Simulation summary

One impact of a neutral 50 eV Ar atom on clean Mo(110) (incident at 75° from the normal, on a line that passes 1.79 Å from Mo at the top and 1.24 Å from Mo at the top, slab at 0 K, depths below the host's highest atom, negative above it) was studied in r²SCAN molecular dynamics (remark: one trajectory, not a mean), where its distance from the projectile to its nearest atom (at 25.9 fs) equals 3.38 Å, its distance from the projectile to its nearest atom (at 30.1 fs) equals 3.34 Å, its distance from the projectile to its nearest atom (at 61.4 fs) equals 2.01 Å, its distance from the projectile to its nearest atom (at 94 fs) equals 2.33 Å, its distance from the projectile to its nearest atom (at 128 fs) equals 3.37 Å and its distance from the projectile to its nearest atom (at 161.9 fs) equals 4.61 Å. Within r²SCAN molecular dynamics, one impact of a neutral 75 eV Ar atom on dimerized Si(100) (2×1) with a single Cl chemisorbed on every dimer atom (incident along the normal, aimed at a point 0.1 Å from the highest atom, which is Cl, on a line that passes 0.10 Å from Cl 1.9 Å above the top and 0.67 Å from Si at the top, slab at 0 K, depths below the host's highest atom, negative above it) (remark: one trajectory, not a mean) is found to have a distance from the projectile to its nearest atom (at 37.2 fs) of 3.47 Å, a distance from the projectile to its nearest atom (at 69.6 fs) of 3.00 Å, a distance from the projectile to its nearest atom (at 152.2 fs) of 3.43 Å, a distance from the projectile to its nearest atom (at 236.2 fs) of 3.31 Å, a distance from the projectile to its nearest atom (at 278.2 fs) of 3.27 Å and a distance from the projectile to its nearest atom (at 362.2 fs) of 3.52 Å. Within r²SCAN molecular dynamics, one impact of a neutral 50 eV Ar atom on single MoS2 sheet (incident at 55° from the normal, on a line that passes 1.18 Å from S at the top and 1.53 Å from S at the top, slab at 0 K, depths below the host's highest atom, negative above it) (remark: one trajectory, not a mean) is found to have a distance from the projectile to its nearest atom (at 0.8 fs) of 3.73 Å, a distance from the projectile to its nearest atom (at 5 fs) of 3.36 Å, a distance from the projectile to its nearest atom (at 9.2 fs) of 3.10 Å, a distance from the projectile to its nearest atom (at 13.4 fs) of 2.96 Å, a distance from the projectile to its nearest atom (at 17.6 fs) of 2.41 Å and a distance from the projectile to its nearest atom (at 21.9 fs) of 1.91 Å. One impact of a neutral 25 eV H atom on single WSe2 sheet (incident along the normal, on a line that passes 0.51 Å from Se at the top and 1.48 Å from W 1.7 Å below the top, slab at 0 K, depths below the host's highest atom, negative above it) was studied in r²SCAN molecular dynamics (remark: the pseudopotentials make the closest collision's repulsion too low; one trajectory, not a mean), where its distance from the projectile to its nearest atom (at 6.2 fs) equals 1.47 Å, its distance from the projectile to its nearest atom (at 7.4 fs) equals 0.78 Å, its distance from the projectile to its nearest atom (at 7.7 fs) equals 0.74 Å, its distance from the projectile to its nearest atom (at 8.9 fs) equals 1.30 Å, its distance from the projectile to its nearest atom (at 10.8 fs) equals 1.75 Å and its distance from the projectile to its nearest atom (at 13.6 fs) equals 2.41 Å. Within r²SCAN molecular dynamics, one impact of a neutral 50 eV Ar atom on bare TiN(100) surface (incident along the normal, aimed at a point 0.1 Å from the middle of the widest gap between the top atoms, on a line that passes 1.40 Å from N at the top and 1.58 Å from N at the top, slab at 0 K, depths below the host's highest atom, negative above it) (remark: one trajectory, not a mean) is found to have a distance from the projectile to its nearest atom (at 0.8 fs) of 4.07 Å, a distance from the projectile to its nearest atom (at 5 fs) of 3.47 Å, a distance from the projectile to its nearest atom (at 9.2 fs) of 2.89 Å, a distance from the projectile to its nearest atom (at 13.4 fs) of 2.35 Å, a distance from the projectile to its nearest atom (at 17.8 fs) of 1.92 Å and a distance from the projectile to its nearest atom (at 22.8 fs) of 1.69 Å. One impact of a neutral 25 eV Ar atom on AlN(0001) with 0.75 ML NH2 and 0.25 ML NH3 on top Al sites (incident along the normal, aimed at a point 0.1 Å from the highest Al atom, on a line that passes 0.75 Å from H 0.6 Å above the top and 0.90 Å from H 0.5 Å above the top, slab at 0 K, depths below the host's highest atom, negative above it) was studied in r²SCAN molecular dynamics (remark: one trajectory, not a mean), where its distance from the projectile to its nearest atom (at 96.9 fs) equals 2.05 Å, its distance from the projectile to its nearest atom (at 127.6 fs) equals 2.14 Å, its distance from the projectile to its nearest atom (at 150.6 fs) equals 2.20 Å, its distance from the projectile to its nearest atom (at 187.1 fs) equals 2.53 Å and its distance from the projectile to its nearest atom (at 203.1 fs) equals 2.95 Å. Within r²SCAN molecular dynamics, one impact of a neutral 25 eV Ar atom on (100)-oriented Si0.5Ge0.5 (2×1 surface reconstruction, termination of 1 H/dimer atom) (incident along the normal, aimed at a point 0.1 Å from the highest Si atom, on a line that passes 0.50 Å from H 1.4 Å above the top and 0.10 Å from Si at the top, slab at 0 K, depths below the host's highest atom, negative above it) (remark: one trajectory, not a mean) is found to have a distance from the projectile to its nearest atom (at 33.4 fs) of 1.59 Å, a distance from the projectile to its nearest atom (at 67.3 fs) of 2.77 Å, a distance from the projectile to its nearest atom (at 143.3 fs) of 3.68 Å, a distance from the projectile to its nearest atom (at 212.4 fs) of 2.88 Å, a distance from the projectile to its nearest atom (at 329.6 fs) of 2.63 Å and a distance from the projectile to its nearest atom (at 405.4 fs) of 3.23 Å. Within r²SCAN molecular dynamics, one impact of a neutral 25 eV Ar atom on amorphous SiO2 with surface densities of 2.1 OSi(CH3)3 per nm² and 2.1 OH per nm² (incident along the normal, on a line that passes 1.65 Å from H 1.5 Å above the top and 0.92 Å from O 1.2 Å below the top, slab at 0 K, depths below the host's highest atom, negative above it) (remark: one trajectory, not a mean; a learned potential made the glass) is found to have a distance from the projectile to its nearest atom (at 1.2 fs) of 3.00 Å, a distance from the projectile to its nearest atom (at 7.1 fs) of 2.49 Å, a distance from the projectile to its nearest atom (at 13 fs) of 2.08 Å, a distance from the projectile to its nearest atom (at 19 fs) of 1.85 Å, a distance from the projectile to its nearest atom (at 25 fs) of 1.97 Å and a distance from the projectile to its nearest atom (at 31.1 fs) of 2.18 Å. One impact of a neutral 35 eV Ar atom on monolayer hexagonal BN (h-BN), freestanding (incident along the normal, on a line that passes 0.71 Å from B at the top and 0.73 Å from N at the top, slab at 0 K, depths below the host's highest atom, negative above it) was studied in r²SCAN molecular dynamics (remark: one trajectory, not a mean), where its distance from the projectile to its nearest atom (at 1 fs) equals 3.49 Å, its distance from the projectile to its nearest atom (at 6 fs) equals 2.86 Å, its distance from the projectile to its nearest atom (at 11 fs) equals 2.24 Å, its distance from the projectile to its nearest atom (at 16.4 fs) equals 1.68 Å, its distance from the projectile to its nearest atom (at 21.9 fs) equals 1.39 Å and its distance from the projectile to its nearest atom (at 25.6 fs) equals 1.51 Å. Within r²SCAN molecular dynamics, one impact of a neutral 5 eV Cl atom on reconstructed bare β-Si3N4(0001) (incident along the normal, aimed at a point 0.1 Å from the highest Si atom, on a line that passes 0.10 Å from Si 0.6 Å below the top and 1.66 Å from N at the top, slab at 0 K, depths below the host's highest atom, negative above it) (remark: one trajectory, not a mean) is found to have a distance from the projectile to its nearest atom (at 1.3 fs) of 3.59 Å, a distance from the projectile to its nearest atom (at 13 fs) of 3.05 Å, a distance from the projectile to its nearest atom (at 24.4 fs) of 2.48 Å, a distance from the projectile to its nearest atom (at 36 fs) of 1.79 Å, a distance from the projectile to its nearest atom (at 40.4 fs) of 1.66 Å and a distance from the projectile to its nearest atom (at 76.9 fs) of 2.38 Å. One impact of a neutral 15 eV Ar atom on amorphous Al2O3 with fluorine, reconstructed (incident along the normal, on a line that passes 1.32 Å from F 0.7 Å above the top and 1.45 Å from Al 0.5 Å below the top, slab at 0 K, depths below the host's highest atom, negative above it) was studied in r²SCAN molecular dynamics (remark: one trajectory, not a mean; a learned potential made the glass), where its distance from the projectile to its nearest atom (at 47 fs) equals 2.00 Å, its distance from the projectile to its nearest atom (at 59.9 fs) equals 2.39 Å, its distance from the projectile to its nearest atom (at 100.2 fs) equals 2.77 Å, its distance from the projectile to its nearest atom (at 136.2 fs) equals 2.81 Å, its distance from the projectile to its nearest atom (at 154.2 fs) equals 3.10 Å and its distance from the projectile to its nearest atom (at 190.2 fs) equals 3.71 Å. Within r²SCAN molecular dynamics, one impact of a neutral 25 eV He atom on m-HfO2(-111) fluorinated to 18.3 F atoms/nm² (incident along the normal, on a line that passes 1.14 Å from F 1.0 Å above the top and 1.30 Å from Hf 0.5 Å below the top, slab at 0 K, depths below the host's highest atom, negative above it) (remark: one trajectory, not a mean) is found to have a distance from the projectile to its nearest atom (at 12.3 fs) of 1.54 Å, a distance from the projectile to its nearest atom (at 14.4 fs) of 1.59 Å, a distance from the projectile to its nearest atom (at 34.6 fs) of 1.28 Å, a distance from the projectile to its nearest atom (at 43.3 fs) of 1.68 Å, a distance from the projectile to its nearest atom (at 107.4 fs) of 1.47 Å and a distance from the projectile to its nearest atom (at 182.8 fs) of 1.51 Å.